Calculated properties

gaseous MoO2I, name: iododioxomolybdenum / CCSD(T)//ωB97X-D3(BJ) (remark: not checked against measurements; probably a little low, as the bonds to iodine come out too short) / vertical electron affinity: 2.12 eV / anion vertical detachment energy: 2.75 eV
amorphous Al2O3 surface at a coverage of 7.2 OH per nm², C atom (bonded to 3 H and C) of intact adsorbed EtOH, coverage 0.90 × 10¹⁴ cm⁻² / PBEsol ΔSCF on r²SCAN+rVV10 geometries (remark: not checked against measurements; one small patch, and a learned potential made the glass; the surface is metastable, as it has a lower form) / core-level C 1s binding-energy shift (relative to C bonded to 3 H and C in gaseous EtOH): -0.17 eV
AlRu [Pm-3m], free-standing 1.48 nm thick (110) film, thickness of 7 atomic planes / RPBE on rescaled r²SCAN geometries (remark: this method missed its lab check on elements' work functions) / work function: 4.57 eV
bare Mo(110) slab, reaction MoF6 → MoF4* + F* + F*, surface cell area 1.12 nm² / optB88-vdW//r²SCAN+rVV10 (remark: not checked against measurements) / reaction energy (from the separated reactants to the adsorbed products, with the surface annealed): -5.40 eV
gaseous BMe(NHtBu), name: (tert-butylamido)(methyl)boron / ωB97M-V//ωB97X-D3(BJ) (remark: not checked against measurements) / adiabatic electron affinity: 0.09 eV
a 5-layer stack of WSe2 in AbA BcB CaC AcA CbC stacking, sites lettered from the bottom, anions in capitals / HSE06 on r²SCAN+rVV10 geometries (remark: not checked against measurements) / calculated band gap: 1.6 eV
hydrolytic Si–O bond scission in water for the SiH(OH)2–OSiH3 cluster model of hydrogen silsesquioxane (HSQ), in neat water with 3 additional explicit waters, associative route / LC-ωPBE-D3(BJ)/SMD//B3LYP-D4 (remark: this method missed its lab check; in ωB97M-V/SMD it lies below a neighboring minimum, so is no barrier from that side) / Gibbs energy of the first transition state relative to the separated reactants (Si-O forms and 2 H transfers, 25 °C): 79.3 kJ/mol / Gibbs energy of the second transition state relative to the separated reactants (Si-O breaks and H transfer, 25 °C): 73.5 kJ/mol
an N dangling bond (backed by two Si) near the interface of Si4O5N2 on Si(001), 4.6 Å into the amorphous Si4O5N2 from interface 2, total charge 0, reaction: N-H + H′2 → N-H′ + HH′ / RPBE (remark: one path at one site in one model; not checked against measurements) / reverse barrier: 2.94 eV
reaction Ru(acac)(CO)* → Ru(acac)* + CO* on Ru(0001), acac: acetylacetonate / harmonic transition-state theory on rev-vdW-DF2 (remark: this method missed its lab check on barriers) / log10 of the forward rate constant in s⁻¹ (200 °C): 10.5 / log10 of the forward rate constant in s⁻¹ (300 °C): 10.7 / log10 of the forward rate constant in s⁻¹ (400 °C): 10.9 / log10 of the backward rate constant in s⁻¹ (300 °C, per site at unit coverages): 11.2
Pca2₁ Hf0.5Zr0.5O2 with 6.25% Ti on the cation sites, coherent with the (001) plane of the polar phase at +1% biaxial strain, in its own most stable orientation, one SQS supercell (Hf15Zr15Ti2O64) / r²SCAN+rVV10 / effective coordination number of Ti: 5.6 / mean bond length of Ti: 1.996 Å / effective coordination number of Hf: 6.7 / mean bond length of Hf: 2.131 Å / effective coordination number of Zr: 6.7 / mean bond length of Zr: 2.145 Å
amorphous indium zinc oxide with an atomic In:Zn ratio of 1:2, O atom (bonded to 2 In and 2 Zn; 3.01 Å from the defect) at an O vacancy holding two H (charge +2; as one H on metal and a hydroxyl; the missing O was bonded to 2 In and 2 Zn; nearest metals Zn at 1.9 Å, In at 2.0 Å, In at 2.3 Å, Zn at 3.0 Å and Zn at 3.5 Å) / LAK on r²SCAN geometries (remark: such values missed their lab check; a learned potential made the glass) / quadrupole coupling C_Q of ¹⁷O: 2.47 MHz
amorphous gallium zinc oxide with an atomic Ga:Zn ratio of 5:1, O atom (bonded to 3 Ga; 3.68 Å from the defect) at interstitial H (charge -1; as H on metal; nearest metals Ga at 1.5 Å, Ga at 2.0 Å, Ga at 3.2 Å, Zn at 3.3 Å and Ga at 3.6 Å) / HSE06 on r²SCAN geometries (remark: such values missed their lab check; a learned potential made the glass; usually not the lowest form at this charge; includes a lasting rearrangement of the glass) / quadrupole coupling C_Q of ¹⁷O: 5.57 MHz